Simulation summary

1. Sn₇SiGe₈ in P1: r²SCAN+SOC theoretical energy gap between occupied and unoccupied states 0.000 eV
2. SnCoMn₂(110) in F4̄3m, d_slab = 4.2 Å: DFT-LDA magnetic moment per atom 2.0 Bohr magnetons per atom
3. CuAgCaSi₂(100) in I4̄m2, d_slab = 4.1 Å: SCAN+rVV10 E_vac − EF 3.6 eV
4. Cu₄ZrMg₃ in R3̄m, scandium atom occupying a zirconium lattice site, on 1 of 4 sublattice sites: r2SCAN meta-GGA energy of substitution -0.2 eV
5. Al₃InP₂As₂(010) in Cm, d_slab = 8.0 Å: N12-SX VBM depth below vacuum 5.8 eV
6. CaRh2Al2 in P4/nmm: DFT (PBEsol) (remark: without LO-TO splitting) highest optical phonon frequency at Γ 358 cm^-1
7. NiCr₄(010) in Fmmm, d_slab = 5.8 Å: DFT (PBEsol) (remark: doubtful) theoretical band gap 0.0 eV
8. Al₄ZnNi₂Hf in I4/mmm, neutral hafnium-on-zinc antisite defect, 32-atom supercell: HSE06 hybrid DFT DOS near EF (about ±0.4 eV) 0.311 states/eV per atom
9. MoW₂TaP₄(112̄0) in P6̄m2, d_slab = 4.8 Å: r2SCAN meta-GGA DOS near EF (about ±0.2 eV) 0.389 states/eV per atom
10. Ga₄CuNi₂Y in R3̄m: DFT-LDA DOS near EF (about ±0.2 eV) 0.440 states/eV per atom
11. Ti3FeIr2 in P4/mmm, (110) surface, 10.3 Å film: r2SCAN meta-GGA E_vac − EF 4.5 eV
12. CdCrF6 in R-3, neutral H interstitial, 32-atom cell: DFT (PBEsol) total spin magnetic moment of the cell 9 μB, maximum site-projected spin moment 1.942 μB
13. CoPt2Cu4 in Immm: EAM (force field) (remark: without LO-TO splitting) highest optical phonon frequency at Γ 276 cm^-1
14. Fe₅As in Cmmm: PET-OMat-S (machine-learned potential) volume per atom 12 Å3/atom
15. VTiMnS₄(010) in Cm, d_slab = 8.1 Å: DFT (PBEsol) (remark: doubtful) DOS near EF (about ±0.2 eV) 0.741 states/eV per atom, degree of spin polarisation around EF 1.34 %, maximum site-projected spin moment 3.227 μB
16. Cu₄NiCa in P6̄m2: HSE06 hybrid DFT DOS near EF (about ±0.4 eV) 0.245 states/eV per atom
17. CuRu₂Sc₃(110) in P4/mmm, d_slab = 6.8 Å: r2SCAN meta-GGA ⟨dNN⟩ 2.686 Å, geometric slab thickness excluding atomic radii 4.572 Å, minimum nearest-neighbour distance 2.611 Å
18. CrMo3C2N2 in P3m1: r2SCAN meta-GGA formation enthalpy -0.3 eV/atom
19. Al₃NiRhIr in P3m1: r2SCAN meta-GGA lattice parameter along the a axis 4.178 Å, unit cell dimension c 5.129 Å
20. Sn₂Pt₉Co in P4/mmm, neutral platinum-on-tin antisite defect, 24-atom supercell: r²SCAN+rVV10 (remark: not the ground state; doubtful) total spin magnetic moment of the cell 7.282 μB
21. V2CdBr6, neutral V-on-Br antisite (next to 3 V) in a sheet, 27-atom cell: r2SCAN meta-GGA (remark: not the ground state; doubtful) total spin magnetic moment of the cell 12 μB, maximum site-projected spin moment 2.752 μB
22. TiGeTe₄, sheet: r2SCAN meta-GGA CBM depth below vacuum 4.1 eV
23. CuSrTeO₆ in P312, neutral strontium self-interstitial, 27-atom simulation cell, with respect to the elemental phases: DFT (PBEsol) defect formation enthalpy ΔHf -5.7 eV
24. YBa₃Sb₃ in C2/c, strontium atom occupying a barium lattice site (4-fold site), on 1 of 12 sublattice sites: r2SCAN meta-GGA energy of substitution 0.1 eV